## Pb5Au2O8 in I4/mmm, on the lattice of Ba5Au2O8
r2SCAN results
frequency of the lowest Γ-point optical mode (negative values denote imaginary frequencies): -69.29 cm^-1

## orthorhombic titanium oxide (TiO2) in Pna21, +1% strain applied along the [010] axis
r2SCAN results
remark: without LO-TO splitting
top zone-centre optical mode: 1009 cm^-1
expt.: unstrained TiO2 (rutile, P42/mnm): highest zone-centre phonon 826 cm⁻¹ (B2g, highest Raman-active mode)

## trigonal yttrium magnesium rhodium germanide (YMgRh2Ge2) in P-3m1
HSE06 results
remark: without LO-TO splitting
top zone-centre optical mode: 337 cm^-1

## monoclinic Ni-Cu-Ag compound NiCuAg3 in Cm
PET-OMat-S (machine-learned potential) results
average volume per atom: 15 Å³ per atom

## YSn2N3 in P-3m1
PBEsol results
compression modulus: 150 GPa

## rhombohedral Bi3SbSe2Te4 in R3m, -1.5% strain applied along the [1-100] axis
r2SCAN+D3(BJ) results
cell parameter a: 4.241 Å
unit-cell parameter c: 61.20 Å
theoretical density: 7.335 g/cc
mean nearest-neighbour distance: 2.987 Å
shortest Bi–neighbor distance in the first coordination shell: 2.869 Å
longest Bi bond length in the first coordination shell: 3.261 Å

## rhombohedral CrSbF6 in R-3
r2SCAN results
remark: without LO-TO splitting
top zone-centre optical mode: 565 cm^-1

## cubic Ta-Mo compound Ta3Mo5 in Im-3m
revTPSS results
remark: doubtful: it includes the strain energy of another functional's geometry
enthalpy of formation: -0.2 eV atom⁻¹

## tetragonal SrPt2B2N in I4/mmm, P = 5 GPa
PBEsol results
average volume per atom: 13 Å³ per atom

## tetragonal Y-Zn-In compound Y2ZnIn in P4/mmm
HSE06 results
near-Fermi-level density of states (DOS, window half-width ≈ 0.4 eV): 0.500 states/eV per atom

## cubic cobalt aluminum silicide (CoAlSi) in F-43m
PBEsol results
elastic Debye temperature θD: 499.2 K

## Co2NiIn2 in R3m, on the lattice of Co2NiAl2
PBEsol+DMFT results
computed bandgap: 0.0 eV